Simulation summary

Crystal; Symmetry; System; Theory; Remark; Result; experiment
BaHfAl4; #216; (111) biaxial strain, ε = +1%; GGA-PBEsol; -; DOS within ~0.2 eV of E_F 0.732 states/eV per atom; -
rock-salt SiC; Fm-3m; +1% biaxial strain in the (001) plane; GGA-PBEsol; -; "DOS within ~0.2 eV of E_F 0.147 states/eV per atom; strain energy 2.045 meV atom⁻¹; mean in-plane stress (negative in compression) 4.064 GPa; mean carrier speed at the Fermi energy 5.104 10⁵ m/s"; -
TaSiC2; #156; (0001) biaxial strain, ε = -1%; GGA-PBE; -; DOS within ~0.2 eV of E_F 0.228 states/eV per atom; -
Cd2Bi; #191; -; DFT-LDA; doubtful; "DOS within ~0.2 eV of E_F 0.556 states/eV per atom; mean carrier speed at the Fermi energy 8.311 10⁵ m/s"; -
C15 SrIr2; -; uniaxially strained by -3.6% along [111]; GGA-PBEsol; doubtful: the average over energy may be far from the value at the Fermi level itself, and can even change the other way; DOS within ~0.2 eV of E_F 1.062 states/eV per atom; -
KRbCu2F6; Fm-3m; -; rSCAN; -; DOS within ~0.2 eV of E_F 0.366 states/eV per atom; -
Ru3Rh; #221; (110) in-plane biaxial strain of +3%, no out-of-plane cell relaxation; GGA-PBEsol; -; "DOS within ~0.2 eV of E_F 1.057 states/eV per atom; mean carrier speed at the Fermi energy 5.697 10⁵ m/s; strain energy 55.92 meV atom⁻¹; mean in-plane stress (negative in compression) 20.59 GPa"; -
LiMg2Pt; #225; -; DFT-LDA; -; "DOS within ~0.2 eV of E_F 0.350 states/eV per atom; mean carrier speed at the Fermi energy 8.411 10⁵ m/s"; -
TlH; #225; -; revPBE; -; "DOS within ~0.2 eV of E_F 0.237 states/eV per atom; mean carrier speed at the Fermi energy 11.29 10⁵ m/s"; -
SnZrGe2; P-4m2; -; GGA-PBE; doubtful; DOS within ~0.2 eV of E_F 0.224 states/eV per atom; -
BaPtSi3; #107; -; GGA-PBEsol; -; DOS within ~0.2 eV of E_F 0.333 states/eV per atom; -
CdIn2SnO6; #187; -; GGA-PBE; -; DOS within ~0.2 eV of E_F 0.094 states/eV per atom; -
CaCu5; #191; (11-20) biaxial strain, ε = +1%; GGA-PBEsol; -; "DOS within ~0.2 eV of E_F 0.427 states/eV per atom; strain energy 0.993 meV atom⁻¹"; -
AlTaS4; #65; uniaxially strained by +2% along [100], zero transverse strain; GGA-PBEsol; -; "DOS within ~0.2 eV of E_F 0.167 states/eV per atom; strain energy 5.810 meV atom⁻¹; σ_uniaxial (tensile > 0) 4.939 GPa"; -
PdCoOTe; #160; -; GGA-PBEsol; -; "DOS within ~0.2 eV of E_F 0.665 states/eV per atom; mean carrier speed at the Fermi energy 3.097 10⁵ m/s; electron spin polarization in an energy window around E_F -25.38 %; maximum local spin moment 1.950 Bohr magnetons"; -
Mo3RuNi2Si3; #156; (0001) biaxial strain, ε = -0.5%; GGA-PBE; -; "DOS within ~0.2 eV of E_F 0.323 states/eV per atom; strain energy 0.848 meV atom⁻¹; mean in-plane stress (negative in compression) -1.600 GPa"; -
Hf3CrC2N2; #99; -; GGA-PBE; -; "DOS within ~0.2 eV of E_F 0.236 states/eV per atom; electron spin polarization in an energy window around E_F 19.59 %; maximum local spin moment 2.699 Bohr magnetons"; -
SnAl2; #58; -; GGA-PBE; -; DOS within ~0.2 eV of E_F 0.479 states/eV per atom; -
Ta2WPtSi4; Pm; +1.5% uniaxial strain along [010]; LDA (VWN); -; DOS within ~0.2 eV of E_F 0.596 states/eV per atom; -
Ti4Al2CN; #164; -; revPBE; -; DOS within ~0.2 eV of E_F 0.450 states/eV per atom; -
CuSn4; #68; -; vdW-DF; -; DOS within ~0.2 eV of E_F 0.532 states/eV per atom; -
TiMoS2Te2; #187; (0001) biaxial strain, ε = -0.75%; DFT-LDA; -; "DOS within ~0.2 eV of E_F 0.657 states/eV per atom; maximum local spin moment 0.000 Bohr magnetons"; -
PbZrSe3; #160; -; rev-vdW-DF2; -; DOS within ~0.2 eV of E_F 0.200 states/eV per atom; -
HfNbTi2Si4; #47; -; GGA-PBE; -; DOS within ~0.2 eV of E_F 0.548 states/eV per atom; -
WTi2VSi4; #25; (001) biaxial strain, ε = -2.25%; GGA-PBEsol; -; DOS within ~0.2 eV of E_F 0.596 states/eV per atom; -
W2Ti2Si3Ge; #25; -; GGA-PBEsol; -; DOS within ~0.2 eV of E_F 0.408 states/eV per atom; -
InBSb2; #160; -; PBE+D3(BJ); -; "DOS within ~0.2 eV of E_F 0.212 states/eV per atom; mean carrier speed at the Fermi energy 4.372 10⁵ m/s"; -
BiTiO3; Pm-3m; -; LAK; -; DOS within ~0.2 eV of E_F 0.509 states/eV per atom; -
CsCl-type RuSc; -; -; GGA-PBEsol; -; "DOS within ~0.2 eV of E_F 0.902 states/eV per atom; mean carrier speed at the Fermi energy 5.292 10⁵ m/s; isotropic shear modulus μ (Hill approximation) 57.85 GPa; polycrystalline Young's modulus (Hill) 154.6 GPa; C11 260.2 GPa; C12 106.3 GPa"; Young's modulus 155 GPa (B2)
Zr2Ga; I4/mcm; -; r²SCAN; -; DOS within ~0.2 eV of E_F 0.846 states/eV per atom; -
In2CO; P4/mmm; -; MS2; doubtful; DOS within ~0.2 eV of E_F 0.147 states/eV per atom; -
double perovskite Ba2CaOsO6; -; (111) biaxial strain, ε = +2.25%; GGA-PBEsol; -; "DOS within ~0.2 eV of E_F 0.507 states/eV per atom; electron spin polarization in an energy window around E_F 68.76 %; maximum local spin moment 1.147 Bohr magnetons; strain energy 8.416 meV atom⁻¹; mean in-plane stress (negative in compression) 4.234 GPa"; -